Simulation summary

formula & case & theory & remark & intrinsic barrier from the adsorbed state [eV] & E$_{TS}$ relative to the separated reactants [eV] & reverse reaction barrier [eV] \\
\hline
Si$_{0.5}$Ge$_{0.5}$(100)-(2×1) with its dimer atoms each bearing one H & etch step (*Ge)(*GeH)(*Si)SiF + HF(g) → (*Ge)(*Si)SiF2 + *GeH2 (HF breaking the Si-Ge dimer bond), bonded neighbors of one Si in the initial state: F (1.61 Å), Si (2.36 Å), Ge (2.39 Å), Ge (2.45 Å), lateral cell area 1.22 nm² & rev-vdW-DF2//r2SCAN+rVV10 & r2SCAN+rVV10 missed its lab check on barriers; one random arrangement of the alloy & 1.29 & 0.96 & 2.30 \\